Calculated properties

* MoO2Cl2 on (2×1) Si0.5Ge0.5(100) with the dimer dangling bonds saturated by hydrogen, one H per dimer atom, coverage 0.82 per nm², reacted: split into MoOHCl2 (with H from the surface, on Ge) and O (on Si), 1 Mo-O bond opened: RPBE-D3//r2SCAN+rVV10 (remark: not checked against measurements; one random arrangement of the alloy; other products may be lower) energy of reactive adsorption from the gas phase, negative for exothermic adsorption -0.75 eV
* SiMe3(NHSiMe3) adsorbed on bare W(110), coverage 0.88 per nm², reacted: split into Si2C5H16N (on W) and CH3 (on W), 1 Si-C bond opened: r2SCAN+rVV10 (remark: this method missed its lab check; other products may be lower) energy of reactive adsorption from the gas phase, negative for exothermic adsorption -2.49 eV